Computed values

F on O's site in amorphous Ga-Zn oxide (Ga:Zn = 1:5), at an O site originally bonded to Ga at 1.80 Å, Ga at 1.82 Å, Zn at 1.96 Å | HISS (remark: a learned potential made the glass; not checked against measurements; one site in one model; includes a lasting rearrangement of the glass) | reaction energy ΔE for V_O (charge 0) + ½F₂ → filled site (charge +1) with EF at the conduction band minimum (negative if favourable) -4.26 eV | reaction energy ΔE for V_O (charge +2) + ½F₂ → filled site (charge +1) with EF at the conduction band minimum (negative if favourable) -6.76 eV
substitutional Cl at the O site in a-InGaZnO with In:Ga:Zn = 5:1:3, O site, original bond lengths 1.99 Å (Zn), 2.05 Å (In), 2.09 Å (In) | HSE06 (remark: a learned potential made the glass; not checked against measurements; one site in one model; includes a lasting rearrangement of the glass) | reaction energy ΔE for V_O (charge 0) + ½Cl₂ → filled site (charge +1) with EF at the conduction band minimum (negative if favourable) -2.09 eV | reaction energy ΔE for V_O (charge +2) + ½Cl₂ → filled site (charge +1) with EF at the conduction band minimum (negative if favourable) -2.13 eV
N_O in amorphous In-Ga oxide (In:Ga = 1:2), average of 3 substituted O sites with 1 In and 2 Ga neighbors | HSE06 (remark: a learned potential made the glass; not checked against measurements, and a related check on crystals missed) | reaction energy ΔE for V_O (charge +2) + ½N₂ → filled site (charge -1) with EF at the conduction band minimum (negative if favourable) 0.60 eV
substitutional Cl at the O site in a-InGaZnO with In:Ga:Zn = 4:1:1, site average | HSE06 (remark: a learned potential made the glass; not checked against measurements; the sites that gave a value needn't be typical) | reaction energy ΔE for V_O (charge +2) + ½Cl₂ → filled site (charge +1) with EF at the conduction band minimum (negative if favourable) -1.05 eV
N_O in amorphous Ga-Zn oxide (Ga:Zn = 1:2), average of 3 substituted O sites with 2 Ga and 1 Zn neighbors | HSE06 (remark: a learned potential made the glass; not checked against measurements, and a related check on crystals missed) | reaction energy ΔE for V_O (charge 0) + ½N₂ → filled site (charge -1) with EF at the conduction band minimum (negative if favourable) -0.66 eV | reaction energy ΔE for V_O (charge +2) + ½N₂ → filled site (charge -1) with EF at the conduction band minimum (negative if favourable) -1.78 eV
F on O's site in amorphous Ga-Zn oxide (Ga:Zn = 2:1), mean over sites | DD-PBE0 (remark: a learned potential made the glass; not checked against measurements) | reaction energy ΔE for V_O (charge 0) + ½F₂ → filled site (charge +1) with EF at the conduction band minimum (negative if favourable) -3.50 eV | reaction energy ΔE for V_O (charge +2) + ½F₂ → filled site (charge +1) with EF at the conduction band minimum (negative if favourable) -5.51 eV
Cl_O in amorphous In-Zn oxide (In:Zn = 1:2), site average | HISS (remark: a learned potential made the glass; not checked against measurements; the sites that gave a value needn't be typical) | reaction energy ΔE for V_O (charge +2) + ½Cl₂ → filled site (charge +1) with EF at the conduction band minimum (negative if favourable) -2.64 eV
substitutional F at the O site in a-InGaZnO with In:Ga:Zn = 1:4:1, site: O, original first shell: 3 Ga at 1.82/2.03/2.18 Å + 1 In at 2.34 Å | DD-PBE0 (remark: a learned potential made the glass; not checked against measurements; one site in one model) | reaction energy ΔE for V_O (charge 0) + ½F₂ → filled site (charge +1) with EF at the conduction band minimum (negative if favourable) -3.73 eV | reaction energy ΔE for V_O (charge +2) + ½F₂ → filled site (charge +1) with EF at the conduction band minimum (negative if favourable) -5.29 eV
chlorine-on-oxygen substitutional defect in Ga₂O₃ (amorphous), site average | HSE06 (relaxed in HSE06) (remark: a learned potential made the glass; not checked against measurements) | reaction energy ΔE for V_O (charge 0) + ½Cl₂ → filled site (charge +1) with EF at the conduction band minimum (negative if favourable) -0.32 eV